CuSi₂P₃ (Imm2), hole carriers by r²SCAN+SOC (remark: The undoped crystal's own electrons and holes change the coefficient by 10 μV/K or more up to 10²⁰ per cm³ at 300 K, up to 10²⁰ at 600 K and up to 10²⁰ at 900 K, and the second set's often at heavier doping and lower temperature too. Those values, of which some even have their sign reversed, hang on the overlap, and on giving electrons and holes the same relaxation time. r2SCAN can close a real gap. HSE06 gives these bands a gap of 0.27 eV) -> maximum S²σ/τ at 300 K 6.8 ×10¹⁰ W/(m K² s), maximum S²σ/τ at 600 K 13 ×10¹⁰ W/(m K² s), maximum S²σ/τ at 900 K 16 ×10¹⁰ W/(m K² s)
Er₂O₂S (P3̄m1), electrons as charge carriers by r²SCAN+SOC -> maximum S²σ/τ at 300 K 6.8 ×10¹⁰ W/(m K² s), maximum S²σ/τ at 600 K 22 ×10¹⁰ W/(m K² s), maximum S²σ/τ at 900 K 42 ×10¹⁰ W/(m K² s)
Ag₆SiO₄(SO₄) (I4₁/amd), hole carriers by HSE06+SOC -> maximum S²σ/τ at 300 K 4.3 ×10¹⁰ W/(m K² s), maximum S²σ/τ at 600 K 9.8 ×10¹⁰ W/(m K² s), maximum S²σ/τ at 900 K 12 ×10¹⁰ W/(m K² s)
Ca₃WO₆ (P2₁/c), electrons as charge carriers by HSE06+SOC -> maximum S²σ/τ at 300 K 9.1 ×10¹⁰ W/(m K² s), maximum S²σ/τ at 600 K 22 ×10¹⁰ W/(m K² s), maximum S²σ/τ at 900 K 28 ×10¹⁰ W/(m K² s)